Simulation summary

zinc-blende gallium arsenide (space group F$\bar{4}$3m), Vac$_\text{Ga}$ defect, ground-state configuration in each charge state / HSE06 (remark: it may have changed its form) / transition level above the valence band top at -2% biaxial strain in the (001) plane in the most favourable orientation (-1/-2): 0.470 eV
O adsorbed on clean Ge(100)-p(2×2) with tilted dimers, 3.1 atoms/nm², 1.28 nm² surface cell / r2SCAN+rVV10 (remark: a rebuilt layer, which a real surface needn't reach; this method missed its lab check on level shifts) / highest occupied level of the slab (relative to vacuum): -5.06 eV / lowest unoccupied level of the slab (relative to vacuum): -4.31 eV
exit-channel complex of the protolysis MoF$_{5}$(g) + HCl(g) → MoClF$_{4}$(g) + HF(g), total electron spin 1/2 / PW6B95-D3(BJ)//ωB97X-D3(BJ) (remark: not checked against measurements) / enthalpy at 298 K relative to the separated reactants: -27.6 kJ/mol
Cu$_{2}$O(100) model of the Cu native oxide, with 5.6 bridging OH sites per nm², reaction O-H* + MoOF4 → O-MoF4(OH)*, 1.43 nm² supercell / optB88-vdW//r2SCAN+rVV10 (remark: not checked against measurements) / reaction energy (from the separated reactants to the adsorbed products, with the surface annealed): -1.31 eV
molybdenite (molybdenum disulfide) (space group P6$_{3}$/mmc), Ar$_\text{i}$ defect / r2SCAN+rVV10 / Bader charge of the Ar atom (defect charge 0): -0.01 e
α-vanadium pentoxide (space group Pmmn) / optB88-vdW//rev-vdW-DF2 (remark: not checked against measurements; has imaginary modes) / formation energy: -2.48 eV per atom; vs experiment: formation enthalpy -373 kcal/mol (298 K)
zinc sulfide (ZnS) (space group F$\bar{4}$3m), (111) ISF, p = 10×10²⁰ cm⁻³ / HSE06 on r2SCAN geometries (remark: not checked against measurements; the cell has little or no gap) / fault energy: 5.7 mJ/m²
bare monoclinic ZrO2(-111), N atom (in H6NSi2; bonded to 2 Si, and to Zr of the surface) of reacted trisilylamine (split into SiH3 (on O) and H6NSi2 (on Zr)), coverage 0.75 per nm² / r2SCAN ΔSCF on r2SCAN+rVV10 geometries (remark: its lab check passed, but had no case like this; other products may be lower) / core-level N 1s binding energy (from the vacuum level of the adsorbate-free surface, calibrated to one measured line): 401.69 eV
gaseous GaCl2(OtBu)⁻, doublet, anion of: (tert-butoxo)dichlorogallium / ωB97X-D3(BJ) / Hirshfeld charge on the Ga atom: 0.21 e / Hirshfeld charge on each Cl atom: -0.38 e / Hirshfeld charge on the tert-butoxo ligand: -0.46 e / Hirshfeld spin population on the Ga atom: 0.72 / Hirshfeld spin population on each Cl atom: 0.11 / Hirshfeld spin population on the tert-butoxo ligand: 0.07
interstitial N at the coincidence interface of tetragonal MoSi2(110) with N-terminated wurtzite AlN(000-1), Γ = 1/0.71 atoms/nm², 4:9 interface supercell, twisted by 0.1°, AlN lattice strained -2.8% and -3.1% / r2SCAN (remark: this method missed its lab check; an idealized interface, with no sites tried inside the AlN; the conductor would break within itself first; the fracture surfaces are metastable; includes a transfer of charge that parted faces wouldn't have) / Rice-Wang change in the work of separation per solute atom (negative if embrittling) (solute on the AlN fracture surface): 0.80 eV / change in the work of separation per area (solute on the AlN fracture surface): 0.18 J/m²
an isolated pair of neutral Co and Nb atoms, lowest electronic state found, spin-unrestricted / scalar-relativistic MP2 (remark: unlike r2SCAN's) / net number of unpaired spins (1.1 Å apart): 2
Si-Si oxidation in Si(SiH$_{3}$)F$_{2}$-SiH$_{3}$ (Si cluster model) by aqueous H$_{2}$O$_{2}$ + HCl, stepwise oxidation by 1 molar preassociated etchant with 3 added explicit waters / ωB97M-V/SMD//B3LYP-D4 (remark: this method missed its lab check) / Gibbs energy barrier at 25 °C (largest rise from the reactants or any minimum reached first): 77.0 kJ/mol / log10 of the Eyring rate per bond in s⁻¹ (25 °C, 1 mol/L of preassociated etchant): -0.7
interstitial H at the coincidence interface of Pnma NiSi(010) with two sheets of graphene, solute coverage of one atom per 1.13 nm², surface unit cells matched 4:21, relative rotation 12.6°, 2.4% and 1% strain on graphene / r2SCAN+rVV10 (remark: not checked against measurements; an idealized interface, with no sites tried inside the graphene) / segregation energy from an interstitial site in bulk NiSi (negative if bound) (most stable site): -1.59 eV
a-HfO$_{2}$ surface covered with fluorine at 6.7 atoms/nm², reaction F* + aniline → NHPh* + HF, lateral cell area 1.19 nm², under 10 Pa of gas / transition-state theory on optB88-vdW//r2SCAN+rVV10 (remark: r2SCAN+rVV10 missed its lab check on sticking probabilities; includes a rearrangement of the surface; one patch of a glass that a learned potential made; the slab has a lower form) / log10 of the net rate per site in s⁻¹, ignoring competing reactions (150 °C): -14.4 / log10 of the net rate per site in s⁻¹, ignoring competing reactions (250 °C): -9.2 / log10 of the net rate per site in s⁻¹, ignoring competing reactions (350 °C): -7.3 / log10 of the net rate per site in s⁻¹, ignoring competing reactions (450 °C): -6.3
amorphous InGaZnO4 of low density (5.24 g/cm³), O atom (bonded to 2 In and 1 Ga; 2.76 Å from the defect) at an O vacancy (charge 0; the missing O was bonded to 1 In, 1 Ga and 1 Zn; nearest metals Zn at 1.7 Å, In at 1.7 Å, Ga at 2.8 Å, In at 3.1 Å and Ga at 3.3 Å) / LAK on r2SCAN geometries (remark: such values missed their lab check; a learned potential made the glass) / quadrupole coupling C_Q of ¹⁷O: 4.15 MHz
initially bare Si(111), with adatoms and rest atoms (2×2), after adsorbing 1.3 H per nm², removal of one surface atom as SiH2(g), 1.53 nm² cell / r2SCAN+rVV10 (remark: not checked against measurements; an upper bound) / removal energy (at the easiest site found, with any ligands taken from the surface): 5.22 eV
the gas-phase dissociative electron attachment e⁻ + InCl3(NH3) → InCl3⁻ + NH3 / CCSD(T)//ωB97X-D3(BJ) (remark: not checked against measurements) / thermochemical threshold energy at 0 K: -1.17 eV
bare TiN(100), reaction HfCp2Me2 → C12H15Hf* + H* (by C-H scission, with the H going to the surface's N; HfCp2Me2 = bis(cyclopentadienyl)dimethylhafnium), 1.16 nm² cell / rev-vdW-DF2//r2SCAN+rVV10 (remark: r2SCAN+rVV10 missed its lab check on barriers) / activation barrier (from the adsorbed state): 1.03 eV / transition-state energy (relative to the separated reactants): 0.23 eV
Si$_{52}$N$_{56}$H$_{16}$ model of Si-rich a-SiN:H with 13% hydrogen content, reaction Si-N + H2O → Si-OH + H-N of one molecule with one Si-N bond, bond selected as typical, Si–N distance 1.71 Å, first shell of 4 N for the attacked Si and 3 Si for the leaving N, Si–N–Si angles involving the bond 105°, 117° / r2SCAN+rVV10 (remark: barely checked against measurements; the glass is a bond-switching model; probably about 0.2 eV too low, to judge by coupled cluster on molecules; the attacked bond doesn't fully break) / transition-state energy (relative to the free gas and the empty glass): 1.39 eV / activation barrier (from the molecule's lowest state beside the bond): 1.90 eV
the gas-phase dissociation SiCp → Si + Cp / ωB97M-V//ωB97X-D3(BJ) (remark: not checked against measurements) / bond dissociation energy at 0 K: 3.08 eV
w-Al$_{0.67}$Sc$_{0.33}$N:(Zn,O) with Zn substituting 4.17% of cations and O substituting 4.17% of anions, cell and ions relaxed to zero stress, single Al$_{30}$Sc$_{16}$Zn$_{2}$N$_{46}$O$_{2}$ SQS cell / HSE06 / static permittivity perpendicular to c (at fixed strain): 9.25 / static permittivity along c (at fixed strain): 14.29
antiparallel bilayer of CdI2-type ZnCl2 on H-MoTe2 midway between AbA BaC and AbA CbA stacking, sites labeled bottom to top, uppercase for anions and lowercase for cations, strained to the same lattice parameter / LDA (remark: not checked against measurements) / energy relative to AbA BaC stacking: 15.05 meV per unit cell / interlayer spacing between the facing atomic planes: 3.409 Å / electrostatic potential step (vacuum above minus below): 128.1 mV
the aqueous cleavage of the Si-F bond of Si(OH)F2-F by OH⁻, 3 further explicit waters, etchant at 1 mol/L, associative path / PBE0-D3(BJ)/SMD//B3LYP-D4 (remark: this method missed its lab check) / Gibbs energy of the reactant complex relative to the separated reactants (25 °C): -47.4 kJ/mol / Gibbs energy of the first transition state relative to the separated reactants (Si-O forms and 2 H transfers, 25 °C): -0.6 kJ/mol / Gibbs energy of the intermediate relative to the separated reactants (adduct, 25 °C): -68.8 kJ/mol / Gibbs energy of the second transition state relative to the separated reactants (Si-F breaks, 25 °C): -34.8 kJ/mol / Gibbs energy of the product complex relative to the separated reactants (25 °C): -64.0 kJ/mol
BaAu5 (space group P6/mmm), r2SCAN structure / r2SCAN with spin–orbit coupling / product ρλ of resistivity and mean free path (constant mean free path, along a): 19.0 ×10⁻¹⁶ Ω m² / product ρλ of resistivity and mean free path (constant mean free path, along c): 10.6 ×10⁻¹⁶ Ω m² / product ρλ of resistivity and mean free path (constant mean free path, from the conductivity's mean over directions): 15.0 ×10⁻¹⁶ Ω m²
Cl-covered Pt(111) (0.9 Cl atoms per nm² on the terrace), etch step *PtCl + *Cl → PtCl2(g) (the Pt is an adatom, and takes Cl from the terrace), 1.07 nm² surface cell / RPBE//r2SCAN+rVV10 (remark: not checked against measurements; its electronic state is in doubt) / reaction energy (to the adsorbed products, before desorption): 0.00 eV / reaction energy (to the adsorbed product in its lowest form found): -0.04 eV
Y(EtCp)3 adsorbed on α-cristobalite SiO2(101) with 4.9 single silanols per nm², associative (non-dissociative) adsorption at 0.61 nm⁻² / r2SCAN+rVV10 / shortest bond from adsorbate Y to surface O: 2.50 Å / largest change in Y-C bond length on adsorption: 0.173 Å / largest change in C-C bond length on adsorption: 0.015 Å
aqueous cleavage of the Si-N bond of Si(OPO(OH)2)(OH)2-NHSiH3 (a cluster model of nitride in phosphoric acid) by OH⁻, associative attack at 1 molar etchant, with 3 more water molecules included explicitly / ωB97M-V/C-PCM//B3LYP-D4 (remark: this method missed its lab check; ωB97M-V's Si-N barriers are far below those from measured etch rates) / Gibbs energy barrier at 25 °C (largest rise from the reactants or any minimum reached first): 72.9 kJ/mol / log10 of the Eyring rate per bond in s⁻¹ (25 °C, 1 mol/L of etchant): 0.0
the (334)[1-10] symmetric tilt grain boundary in β-Sn / RPBE (remark: the same calculation in r2SCAN missed its lab check; a lower structure may exist; the boundary is a wide layer) / grain boundary energy: 0.223 J/m²
solution-phase equilibrium [Ga(C$_{2}$O$_{4}$)(H$_{2}$O)$_{4}$]⁺ ⇄ [Ga(C$_{2}$O$_{4}$)(OH)(H$_{2}$O)$_{3}$] + H⁺ (solvent: water), ligand, in any protonation state: oxalate / ωB97M-V/SMD//B3LYP-D4 with no outer waters and a literature proton hydration energy (remark: this method missed its lab check; the method's mean absolute error on like measurements is 4.1 log units) / pKa at 25 °C: -1.9 / standard Gibbs energy of reaction at 25 °C: -10.8 kJ/mol
clean (0001) surface of ruthenium, reaction RuO4 → RuO3* + O* at a full inhibitor layer of ethanol (bound by EtOH → C2H5O* + ½ H2; 5.7 per nm²), less one molecule per cell,, 1.57 nm² supercell / rev-vdW-DF2//r2SCAN+rVV10 (remark: not checked against measurements; other bonds change too; the inhibitors move aside, over an unknown barrier) / reaction energy (from the separated reactants to the adsorbed products): -4.73 eV
SiBrI$_{2}$ surface species on a TaSi$_{2}$(10$\bar{1}$2) slab with silicon termination / rev-vdW-DF2 (remark: this method missed its lab check) / formation energy (against HBr(g), SiH4(g), HI(g) and H2(g)): -3.55 eV
CH$_{3}$CCCCH$_{3}$* → CH$_{3}$CCCCH$_{2}$* + H* on Al/Rh-terminated RhAl(110) / optB88-vdW//rev-vdW-DF2 (remark: not checked against measurements) / reaction energy (each species adsorbed separately): 0.05 eV